DFT results

Formula  Space group  System  Method  Remark  Result
m-Hf0.5Zr0.5O2 (space group P21/c) with substitutional Gd at 6.25% of cation sites and F at 3.12% of anion sites  -  stress-free, one quasi-random Hf15Zr15Gd2O62F2 cell  PBEsol  not checked against measurements  energy difference from the polar Pca2_1 phase, E − E(Pca2_1) -46.8 meV per formula unit
carbon-doped oxide (SiCOH) with two CH3 for every three Si (amorphous Si27C18O45H54 model)  -  reaction Si-CH3 + H2 → Si-H + CH4 of one molecule with one Si-CH3 bond, at one 1.84 Å bond picked for a low transition state, with the attacked Si bonded to 3 O and 1 C, and the leaving C to 3 H and 1 Si at angles of 110°, 111° and 112° to the bond, in the product  r2SCAN+rVV10  the glass is a bond-switching model  Bader atomic charge Q of the attacked silicon centre 3.12 e; net atomic charge of the molecule's attacking H from Bader analysis -0.66 e
w-Ga0.75Sc0.25N:Lu with Lu at 8.33% of cation sites  -  stress-free, one quasi-random Ga32Sc12Lu4N48 cell  PBEsol  not checked against measurements  square of the thickness-mode electromechanical coupling factor k_t 11.6 %
bare platinum(111) versus amorphous SiO2, OH coverage 4.1 nm⁻²  -  initial uptake of dichlorobis(cyclopentadienyl)hafnium with no inhibitor, precursor at 10 Pa  transition-state theory on rev-vdW-DF2//r2SCAN+rVV10 (no better than guessing on published processes)  this method missed its lab check on sticking probabilities; first steps on ideal surfaces, not a film's selectivity; one patch of a glass that a learned potential made; the reference surface relaxed to a lower form; the slab has a lower form; this approach missed its lab check on selectivity; uptake on Pt(111) may be too high; uptake on SiO2 may be too low  log10(R_Pt(111)/R_SiO2) for uptake at 150 °C 3.9; log10(R_Pt(111)/R_SiO2) for uptake at 250 °C 4.5; log10(R_Pt(111)/R_SiO2) for uptake at 350 °C 4.9
the aqueous equilibrium [Ni(H2O)6]²⁺ + SO4²⁻ ⇌ [Ni(SO4)(H2O)5] + H2O  -  ligand, in any protonation state: sulfate  LC-ωPBE-D3(BJ)/SMD//B3LYP-D4 with no outer waters  the same calculation in ωB97M-V/SMD missed its lab check; the method's mean absolute error on like measurements is 8.8 log units  log10 of the complex formation constant at 25 °C 11.0
cyclo[CH(O)CHCH2CHCHCH]_ads → cyclo[CCH(O)CHCHCHCH2]_ads + H_ads at the rhodium (211) surface  -  -  RPBE//rev-vdW-DF2  -  forward activation barrier from the adsorbed reactant 1.02 eV
a-InGaZnO (In:Ga:Zn = 1:2:1)  -  99 O atoms, defect-free, quenched sample 1  r2SCAN  not checked against measurements; a learned potential made the glass  O 1s XPS binding energy shift from the all-O average (initial-state approximation, mean of the 11 sites bonded to 2 Ga and 1 Zn) -0.09 eV; O 1s XPS binding energy shift from the all-O average (initial-state approximation, mean of the 3 sites bonded to 2 Ga and 2 Zn) -0.04 eV; mean initial-state 1s binding energy of the 8 O atoms bound to 3 Ga minus that of all O atoms 0.14 eV; O 1s XPS binding energy shift from the all-O average (initial-state approximation, mean of the 3 sites bonded to 3 Ga and 1 Zn) -0.01 eV; O 1s XPS binding energy shift from the all-O average (initial-state approximation, mean of the 3 sites bonded to 1 Ga and 3 Zn) -0.21 eV; O 1s XPS binding energy shift from the all-O average (initial-state approximation, mean of the 8 sites bonded to 2 In and 1 Ga) -0.30 eV
bare Si(001)-2×1  -  band of the wag of AsH2 bonded to Si (one mode per cell) at the reacting site after the step AsH3(g) → AsH2* + H* (at the two atoms of one dimer (bare Si and bare Si)), 2.4 nm² cell  PBEsol  the product may have lower forms  vibrational frequency in the harmonic approximation 565 cm^-1
gas-phase dissociative electron attachment e⁻ + MoO2Et → Mo(O)Et⁻ + O  -  -  CCSD(T)//ωB97X-D3(BJ)  not checked against measurements; some of this molecule's thresholds have a large triples correction; a ground state's spin is unsure  thermodynamic threshold (T = 0 K) 5.82 eV
Pt(111), with a quarter layer of O in fcc hollows (2×2)  -  reaction RuCp2 → C10H9Ru* + H* (dissociative adsorption), 1.07 nm² cell  RPBE//r2SCAN+rVV10  r2SCAN+rVV10 missed its lab check on barriers; a higher saddle may lie on the way; its electronic state is in doubt; the saddle covers only a later part of the step  forward barrier from the beginning of the reaction path 0.05 eV; E_TS relative to separated reactants 0.87 eV; reverse activation energy -0.03 eV; overall barrier height, largest energy difference between any state and a later, higher one 0.90 eV
MoOI3 on Mo(110)  -  -  detailed balance with unit sticking on rev-vdW-DF2  this method missed its lab check on binding energies; some starts fell apart, so it may be short-lived  log₁₀ of the desorption rate coefficient in s⁻¹ at 200 °C -54.2; log₁₀ of the desorption rate coefficient in s⁻¹ at 300 °C -41.4; log₁₀ of the desorption rate coefficient in s⁻¹ at 400 °C -32.4
gas-phase dissociative electron attachment e⁻ + SnMe2(OH)2 → SnMe(OH)2⁻ + CH3  -  -  PBE0-D3(BJ)//ωB97X-D3(BJ)  not checked against measurements  thermodynamic threshold (T = 0 K) 0.63 eV
4H-SiC  P63mc  interstitial Ge, in the lowest form on its migration path  r2SCAN  a rival form or path lies close; not checked against measurements  lowest principal elastic dipole moment at charge 0 (positive sign: defect expands the lattice) 17.6 eV; second-largest principal component of the elastic dipole tensor for charge state 0 (positive if the defect expands the lattice) 33.2 eV; P_1 in the 0 charge state (elastic dipole principal values ordered P_1 ≥ P_2 ≥ P_3, positive for dilatation of the crystal) 57.6 eV
amorphous HfO2 with a surface fluorine density of 6.7 nm⁻²  -  C atom (bonded to 3 H and Si; one of 3 alike) of intact adsorbed SiMe3(NMe2), coverage 0.84 per nm²  HSE06 ΔSCF on r2SCAN+rVV10 geometries  its lab check passed, but had no case like this; one small patch, and a learned potential made the glass; the surface is metastable, as it has a lower form  carbon 1s ionisation energy referred to the adsorbate-free surface's vacuum level after calibration against a single measured line 290.30 eV
a-InGaZnO (In:Ga:Zn = 1:3:2)  -  O atom (bonded to 1 In, 1 Ga and 1 Zn at 1.82 to 2.17 Å), defect-free, quenched sample 2  HSE06 on r2SCAN geometries  such values missed their lab check; a learned potential made the glass  oxygen-17 quadrupolar coupling C_Q 5.19 MHz
reaction ring-C6* → chain-C6* on Al-terminated θ-CuAl2(001)  -  chain-C6: a chain of bare carbon atoms, ring-C6: a ring of bare carbon atoms  rev-vdW-DF2  not checked against measurements; the surface itself rearranges  reaction energy with each species adsorbed separately -0.87 eV
aluminum nitride  -  Se atom occupying a N lattice site, charge -1, no free-carrier scattering, 1e20 defects/cm³, averaged over directions  HSE06 (partly with r2SCAN force constants) + T-matrix and Boltzmann transport  the same calculation in r2SCAN missed its lab check on dopants that give free carriers; the defect's scattering is probably a little low  κ_L reduction at 300 K 66 %; increase in thermal resistivity at 300 K 5.8 m K/kW
copper cluster (n = 6) on a bare alpha-phase MoO3(010) substrate  -  unreacted with the surface  r2SCAN+rVV10  this method missed its lab check; may include a change of the surface itself  energy of the heaped or upright form less the flat-lying form 0.20 eV
wurtzite Al0.67Sc0.33N with Ca on 12.5% of the cation sites and compensating vacancies on 4.17% of the N sites  -  stress-free, one quasi-random Al26Sc16Ca6N46 cell  r2SCAN+rVV10  -  cell volume normalised by the number of cation sites 24.27 Å3; c/a ratio 1.448; mean u parameter 0.4235
non-crystalline In-Zn oxide of metal composition In:Zn = 1:5  -  Zn atom (with a share of the trapped electrons; neighbours O at 1.94, 1.98 and 2.06 Å; nearest metal In at 2.85 Å; 4.37 Å from the defect) at interstitial H (charge -1; as a hydroxyl; nearest metals Zn at 2.3 Å, Zn at 2.4 Å, Zn at 2.4 Å, Zn at 2.5 Å and In at 2.8 Å)  r2SCAN ΔSCF  not checked against measurements; a learned potential made the glass; it may ionize in a larger cell; metals trap two of the electrons, and in HSE06 such forms are almost never as stable as charge +1; without the cell's charged background, about 0.2 eV higher per unit of positive charge  ΔBE(Zn 2p) relative to the Zn mean in the defect-free film -0.11 eV
amorphous HfO2 between TiN(001) electrodes with 5.2 more O per nm²  -  O atom (bonded to 2 Hf at 1.96 to 1.97 Å with an angle of 132°; 0.8 Å from the defect's centre; 2.8 Å into the amorphous HfO2 from the electrode's outer plane) at an O vacancy (2.1 Å into the amorphous HfO2 from the electrode's outer plane) in a stack  r2SCAN ΔSCF  atoms' shifts narrowly missed their lab check; one small model of the interface; the stack has a lower, rebuilt form; includes a wider rearrangement of the stack; atoms move off their sites; the shift's zero is unsure by a few tenths of an eV  O 1s XPS chemical shift from the mean binding energy 3–5.5 Å from the metal electrode in defect-free amorphous HfO2 -0.30 eV
the reaction HCN* → CN* + H* on Si-terminated NiSi2(111)  -  -  r2SCAN+rVV10//rev-vdW-DF2  the same calculation in rev-vdW-DF2 missed its lab check  forward activation barrier from the adsorbed reactant 0.77 eV; E_TS relative to the gas-phase reactant -0.12 eV
reaction Ir(CO)2(NO)⁺(g) → Ir(CO)2⁺(g) + NO(g)  -  -  ωB97M-V//ωB97X-D3(BJ)  not checked against measurements; unsure, as CCSD(T) disagrees; a ground state's spin is unsure  dissociation energy at 0 K 1.80 eV
GaN (wurtzite), Li content 8.33% and Si content 16.7% of cation sites  -  stress-free, one quasi-random Ga36Si8Li4N48 cell  PBEsol  the same calculation in r2SCAN+rVV10 missed its lab check  electronic dielectric constant in the basal plane 5.56; high-frequency relative permittivity ε_∞ along c 5.72